DFT results

We ran RPA@PBEsol on Ni8N (space group Fm-3m) (spins alternating (111) planes) (remark: doubtful: it includes the strain energy of another functional's geometry) and found that its energy relative to the ferromagnetic start is 4.07 meV per Ni atom.

We ran HISS on Ag2NiGeSe4 (space group I-4, no. 82) ((110)-layered antiferromagnetic order) (remark: doubtful) and found that its energy relative to the ferromagnetic start is -1.53 meV per Ni atom.

We ran WC on Ni5In (space group Cmmm) (no spin) (remark: doubtful: it includes the strain energy of another functional's geometry) and found that its energy relative to the ferromagnetic start is 5.21 meV per Ni atom.

We ran r²SCAN on Ni5Al3 (space group P3m1, no. 156) (treated as non-magnetic) (remark: doubtful: it includes the strain energy of another functional's geometry) and found that its energy relative to the ferromagnetic start is 45.50 meV per Ni atom.

When Pt4Ni5 (space group C2/m) (no spin) is calculated with r²SCAN (remark: doubtful: it includes the strain energy of another functional's geometry), the energy relative to the ferromagnetic start is 124.1 meV per Ni atom.

We ran r²SCAN on NiGaF6 (space group R-3, no. 148) (treated as non-magnetic) (remark: doubtful: it includes the strain energy of another functional's geometry) and found that its energy relative to the ferromagnetic start is 556.9 meV per Ni atom.

When ScPd2Ni (space group P4/mmm) (no spin) is calculated with LDA (remark: doubtful: it includes the strain energy of another functional's geometry), the energy relative to the ferromagnetic start is -0.44 meV per Ni atom.

We ran LDA on Sc4NiIn3 (space group P4/mmm) (no spin) (remark: doubtful: it includes the strain energy of another functional's geometry) and found that its energy relative to the ferromagnetic start is -6.63 meV per Ni atom.

We ran WC on Pd2Ni (space group I4/mmm) (no spin) (remark: doubtful: it includes the strain energy of another functional's geometry) and found that its energy relative to the ferromagnetic start is 114.1 meV per Ni atom.

When Pt5Ni (space group P4/mmm, no. 123) ((100)-layered antiferromagnetic order) is calculated with r²SCAN (remark: doubtful: differences from other cells or methods may come from unequal k-meshes, smearings or other settings), the energy relative to the ferromagnetic start is 63.69 meV per Ni atom.

We ran PBEsol+SOC on PdNi3 (space group C2/m, no. 12) (treated as non-magnetic) and found that its energy relative to the ferromagnetic start is 60.29 meV per Ni atom.

We ran GAM on K2NiPbO4 (space group P2/m, no. 10) ((001)-layered antiferromagnetic order) (remark: doubtful: it includes the strain energy of another functional's geometry) and found that its energy relative to the ferromagnetic start is -0.80 meV per Ni atom.

We ran TM on Pt4NiGa (space group Cmmm) (no spin) (remark: doubtful: it includes the strain energy of another functional's geometry) and found that its energy relative to the ferromagnetic start is 53.99 meV per Ni atom.

We ran BLYP on Pt5Ni3 (space group Cmmm, no. 65) (treated as non-magnetic) (remark: doubtful: it includes the strain energy of another functional's geometry) and found that its energy relative to the ferromagnetic start is 53.17 meV per Ni atom.

We ran r²SCAN on rock salt NiO ((001)-layered antiferromagnetic order) (remark: doubtful: it includes the strain energy of another functional's geometry) and found that its energy relative to the ferromagnetic start is 57.04 meV per Ni atom.

We ran PBEsol+SOC on Ni2ZrSnO6 (space group R3) (spins alternating (0001) planes) (remark: doubtful: it includes the strain energy of another functional's geometry) and found that its energy relative to the ferromagnetic start is -63.19 meV per Ni atom.